Calculated properties

substitutional Sn on the Nb site in amorphous Ni₆₀Nb₄₀ (mean value over the sites sampled) was studied in r2SCAN meta-GGA (remark: not checked against measurements; a learned potential made the glass; only 2 sites gave a value; sites were chosen for an easy hop of the host's atom), where its vacancy exchange barrier with a neighboring Nb vacancy equals 0.46 eV.

substitutional P on the Nb site in amorphous Ni₆₀Nb₄₀ (mean value over the sites sampled) was studied in PBEsol on r²SCAN geometries (remark: not checked against measurements; a learned potential made the glass; only 2 sites gave a value; sites were chosen for an easy hop of the host's atom), where its vacancy exchange barrier with a neighboring Nb vacancy equals 0.27 eV.